First-principles data

Al_Sn (site 3 of 3) in monoclinic HfSn3S7Se (space group Pm) (1 out of 6) was studied in PBE+D3(BJ), where its lattice constant a equals 6.351 Å, its b equals 3.605 Å, its unit-cell edge length c equals 11.57 Å, its mean dopant–neighbour distance over the 6 closest atoms equals 2.482 Å and its ΔV/V (per-atom volumes) equals -3.159 %.
Experimentally, Cs2PtCl6 (Fm-3m) has a = 10.215 Å (cubic) and a density of 4.197 g/cm³. Within PBEsol, vacancy-ordered double perovskite caesium hexachloroplatinate is found to have a lattice constant a of 10.20 Å, a density ρ of 4.221 g/cc, a mean nearest-neighbor separation of 2.609 Å and an avg. distance from Cs to its 12 NNs of 3.612 Å.